formula & case & method & remark & static permittivity perpendicular to c (at fixed strain) & static permittivity along c (at fixed strain) \\
\hline
wurtzite Al0.75Sc0.25N with La on 16.7% of the cation sites & (0001) film at +1% biaxial strain, one quasi-random Al28Sc12La8N48 cell & PBEsol & not checked against measurements & 13.52 & 17.58 \\
Sc-doped wurtzite AlN with Sc on 33.3% of cation sites & (0001) film, biaxial strain ε = +1%, one quasi-random cation arrangement in an Al32Sc16N48 cell & r²SCAN & not checked against measurements & 9.59 & 13.76 \\